DFT results

GaN, Rh_Ga center, charge -1, spin 3/2, about C3v symmetry, nucleus: Ga with 4 N at 1.93 to 1.95 Å, 6.38 Å from the atom with the most spin, mean of 6 alike
functional: HSE06
remark: the sign means little, as η is near 1
C_Q(⁶⁹Ga): -3.90 MHz
asymmetry parameter η: 0.99